Computed values

Q: What does hybrid DFT (HSE06) give for Ta2Mo4C5 in P1 (remark: doubtful: it includes the strain energy of another functional's geometry)?
A: The energy of mixing from Mo6C5 and Ta6C5 in the C2/m structure is -18.98 meV/atom.